scheelite ScVO₄, (101)-oriented surface, 13.2 Å film | DFT-HSE06 | EA: 3.3 eV
Heusler Ni₂MnSn (Fm3̄m), (110)-oriented surface, 8.4 Å film | DFT-r2SCAN | WF: 4.5 eV
Hf3TiSe8, neutral Se vacancy (site 2 of 4) in a sheet, 36-atom cell | WC | WF: 5.0 eV
3R β-CuCNS (R3m), Cd_{Cu}, 25% Cd | DFT-r2SCAN (remark: doubtful) | net μ_spin per cell: 0.440 μB | maximum site-projected spin moment: 0.076 μB
hexagonal Zr₄C₂SbS (P6̄m2), Hf_{Zr} (site 1 of 2), 1 in 16 | DFT-r2SCAN | DOS near EF (about ±0.4 eV): 0.365 states/eV per atom
orthorhombic HfTiTa₂Si₂ (Fmm2) | DFT-PBEsol | V/N: 17 Å^3/atom
tetragonal Sc₄AsTe₃ (I4/mmm), (100)-oriented surface, 5.7 Å film | DFT-PBEsol | WF: 3.7 eV
cubic TaO (Pm3̄m), Mo_{Ta}, 1 in 12 | DFT-PBEsol | DOS near EF (about ±0.4 eV): 0.330 states/eV per atom | spin polarisation of the electronic states near the Fermi level: -1.30 % | net μ_spin per cell: 0.815 μB | maximum site-projected spin moment: 0.505 μB
VInF3 (C2/m) | DFT-r2SCAN | unit-cell parameter a: 9.773 Å | unit-cell edge length b: 4.058 Å | unit cell dimension c: 9.480 Å | D_calc: 4.086 g/cm3 | ⟨dNN⟩: 2.008 Å | β (conventional cell): 105.6 deg
rhombohedral SrBi₂Al₂O₇ (R32), Sn_{Bi}, 1 in 8 | TASK | calculated maximum bandgap in the neighbourhood of the Fermi energy: 2.323 eV | calculated electronic gap between occupied and empty levels: 1.984 eV
cubic CrAl₇ (Fm3̄m), Nᵢ⁰, 32-atom cell, Al-rich | PET-OMat-S (machine-learned potential) | formation energy E_f: -0.7 eV
monoclinic Mg₂Pb₅S₅Se₂ (Cm), Se_{S}⁰ (site 4 of 5), 42-atom cell, from the pure elements | DFT-r2SCAN | formation energy E_f: 0.1 eV
tetragonal SrLaRu₂Ge₂ (P4mm), Ba_{La}, 1 in 4 | SevenNet-l3i5 (machine-learned potential) | substitution energy: 0.6 eV
hexagonal Al₃PAs₂ (P6₃mc), (101̄0)-oriented surface, 6.9 Å film | DFT-PBEsol | EA: 3.9 eV
cubic V₂WFe (Fm3̄m), Ti_{V}, 1 in 16 | DFT-r2SCAN | DOS near EF (about ±0.4 eV): 0.543 states/eV per atom
orthorhombic VO₂ (Pbca) | WC | maximum site-projected spin moment: 1.049 μB